Simulation summary

[CCSD(T)//ωB97X-D3(BJ)] vapor-phase conversion of WO2Cl2 and SiH2Cl2 into WH(O)2Cl and SiHCl3 by exchange of ligands (remark: not checked against measurements): ΔH of reaction at 298 K = 34.6 kJ/mol
[CCSD(T)//ωB97X-D3(BJ)] gas-phase reaction of Ru(CH2CHCH2)2 with CH4 giving the oxidative-addition product RuH(CH2CHCH2)2(CH3) (remark: the same calculation in ωB97M-V missed its lab check on transition metals' reaction enthalpies; a species has a lower, rearranged form): ΔH of reaction at 298 K = -15.4 kJ/mol
[PBE0-D3(BJ)//ωB97X-D3(BJ)] gas-phase conversion of InH2F to InH3 via protonolysis by H2 with release of HF: ΔH of reaction at 298 K = 60.2 kJ/mol
[ωB97M-V//ωB97X-D3(BJ)] the gas-phase protolysis AlF3 + CH3SH → Al(CH3S)F2 + HF: ΔH of reaction at 298 K = 72.8 kJ/mol, reaction Gibbs free energy (T = 100 °C, p = 1 bar) = 74.5 kJ/mol, reaction Gibbs free energy (T = 200 °C, p = 1 bar) = 75.5 kJ/mol, reaction Gibbs free energy (T = 300 °C, p = 1 bar) = 76.4 kJ/mol, reaction Gibbs free energy (T = 400 °C, p = 1 bar) = 77.3 kJ/mol
[ωB97M-V//ωB97X-D3(BJ)] oxidative-addition channel of the gas-phase Ir(acac)(CO)2 + H2S reaction leading to IrH(acac)(SH)(CO)2, acac: acetylacetonate (remark: this method missed its lab check on transition metals' reaction enthalpies): ΔH of reaction at 298 K = -24.2 kJ/mol, reaction Gibbs free energy (T = 100 °C, p = 1 bar) = 30.4 kJ/mol, reaction Gibbs free energy (T = 200 °C, p = 1 bar) = 45.4 kJ/mol, reaction Gibbs free energy (T = 300 °C, p = 1 bar) = 60.3 kJ/mol, reaction Gibbs free energy (T = 400 °C, p = 1 bar) = 75.0 kJ/mol
[PBE0-D3(BJ)//ωB97X-D3(BJ)] gas-phase protolysis Ru(MeCp)2 + HCl → Ru(MeCp)Cl + MeCpH, MeCpH: 1-methylcyclopentadiene (remark: the same calculation in ωB97M-V missed its lab check on transition metals' reaction enthalpies): ΔH of reaction at 298 K = 190.3 kJ/mol
[PW6B95-D3(BJ)//ωB97X-D3(BJ)] the gas-phase silylation Ti(CH3)Cl3 + SiH2Cl2 → Ti(SiHCl2)Cl3 + CH4 (remark: not checked against measurements): ΔH of reaction at 298 K = -7.5 kJ/mol
[CCSD(T)//ωB97X-D3(BJ)] vapor-phase conversion of InHF2 and BH3 into InH2F and BH2F by exchange of ligands (remark: not checked against measurements): ΔH of reaction at 298 K = -91.0 kJ/mol